molybdenite (moly disulfide) (space group P63/mmc, hexagonal), chlorine on the sulfur site, μ_tot(q = +1) = 0 μB, μ_tot(q = 0) = 1 μB by DD-r2SCAN (remark: such values missed their lab check) → vertical emission energy if radiative (electron capture at charge +1) 0.40 eV, vertical photoionization energy (electron release from charge 0) 0.81 eV, vertical emission energy if radiative (hole capture at charge 0) 0.56 eV, vertical photoionization energy (hole release from charge +1) 0.97 eV